DFT results

1. MnPd (P4/mmm): PBEsol+DMFT largest long-lived d-shell local moment in the paramagnetic state 3.844 μB, largest instantaneous d-electron local moment 3.945 μB